Simulation summary

magnesium vanadium iron oxide Mg6VFeO8 [No. 123] | TASK | density of states within about 0.4 eV of the Fermi level: 0.215 states/eV per atom | spin polarisation near the Fermi level: -26.96 % | largest spin moment on one atom: 3.644 μB